DFT results

Q: What does DFT (r2SCAN) give for the (100) surface of NaLiTe [P4/nmm] (6.7 Å film)?
A: The computed band gap is 2.15 eV.

Task: estimate the HISS result for the (110) surface of CuInSn [F-43m] (17.8 Å film).
Answer: computed band gap 0.00 eV

Q: What does rev-vdW-DF2 give for the (11-20) ZrAgAl surface [P6_3/mmc] (6.8 Å thick film)?
A: The computed band gap is 0.00 eV.

Task: estimate the DFT-LDA result for the (110) TiCo2Al3 surface [P4/mmm] (9.9 Å thick film).
Answer: computed band gap 0.00 eV